trigonal NdAl2Ge2 (neodymium aluminum germanide) (space group P-3m1) / r2SCAN / K_0 76 GPa
trigonal Ca3Mn2Cu2P4 (calcium manganese copper phosphide) (space group P-3m1) / r2SCAN / K_0 74 GPa